First-principles data

We ran r²SCAN on tetragonal Ni12FeSi3 (space group P4/mmm) and found that its Fe 3d orbital occupancy per atom is 6.5, its normalized first moment of the occupied Fe 3d projected density of states about EF is -3.82 eV, its Ni 3d orbital occupancy per atom is 8.8, its normalized first moment of the occupied Ni 3d projected density of states about EF is -2.29 eV, its Si 3p orbital occupancy per atom is 3.0 and its normalized first moment of the occupied Si 3p projected density of states about EF is -5.14 eV.

We ran r²SCAN on orthorhombic Al4RhMg (space group Pmma) and found that its Rh 4d orbital occupancy per atom is 8.6, its normalized first moment of the occupied Rh 4d projected density of states about EF is -3.49 eV, its Al 3p orbital occupancy per atom is 2.3 and its normalized first moment of the occupied Al 3p projected density of states about EF is -3.63 eV.

When Y3Mg3Pt2Ga (space group P-62m) is calculated with r²SCAN, the Ga 4p orbital occupancy per atom is 3.4 and the normalized first moment of the occupied Ga 4p projected density of states about EF is -2.13 eV.

We ran r2SCAN+rVV10 on Cs2LaPrSe4 (space group P2/m) and found that its Se 4p orbital occupancy per atom is 4.9 and its Se 4p-band center vs. VBM (occupied states) is -1.11 eV.

We ran r²SCAN on La2AgC2 (space group C2/c) and found that its La 5d orbital occupancy per atom is 2.0, its normalized first moment of the occupied La 5d projected density of states about EF is -2.51 eV, its La 4f orbital occupancy per atom is 0.2, its normalized first moment of the occupied La 4f projected density of states about EF is -2.33 eV, its Ag 4d orbital occupancy per atom is 9.8 and its normalized first moment of the occupied Ag 4d projected density of states about EF is -4.91 eV.

We ran r²SCAN on tetragonal SnZn3Pt4La2 (space group P-4m2) and found that its Zn 3d orbital occupancy per atom is 10, its normalized first moment of the occupied Zn 3d projected density of states about EF is -7.35 eV, its Sn 5s orbital occupancy per atom is 1.5, its normalized first moment of the occupied Sn 5s projected density of states about EF is -7.88 eV, its Sn 5p orbital occupancy per atom is 3.0 and its normalized first moment of the occupied Sn 5p projected density of states about EF is -3.42 eV.

We ran r²SCAN on trigonal Ga2Rh3Cr (space group P-3m1) and found that its Cr 3d orbital occupancy per atom is 4.8, its normalized first moment of the occupied Cr 3d projected density of states about EF is -2.16 eV, its Rh 4d orbital occupancy per atom is 8.4, its normalized first moment of the occupied Rh 4d projected density of states about EF is -3.02 eV, its Ga 4s orbital occupancy per atom is 1.1 and its normalized first moment of the occupied Ga 4s projected density of states about EF is -7.70 eV.

When triclinic C9H6FeO8 (space group P-1) is calculated with r2SCAN+rVV10, the O 2p orbital occupancy per atom is 4.4 and the O 2p-band center vs. VBM (occupied states) is -5.65 eV.